Simulation summary

Measurements on unstrained Ba2S3 (I41md) find a = 6.112, c = 15.95 Å (single crystal, X-ray diffraction) and a density of 4.13 g/cm³ (single crystal, X-ray density, X-ray diffraction). PBEsol predicts that Ba₂S₃ (space group I4₁md) (+4.5% uniaxial strain along [001]) has a lattice parameter a of 5.783 Å, a unit-cell edge length c of 16.63 Å, a density ρ of 4.429 g cm⁻³, an average nearest-neighbor distance ⟨d_NN⟩ of 2.649 Å, a shortest bond length from S to its first coordination sphere of 2.106 Å and a longest center-to-vertex distance in the S coordination polyhedron of 3.342 Å.
PBEsol predicts that Ge₆PbSi₅ (space group P3m1) has a cell volume per atom of 22.8 Å³/atom.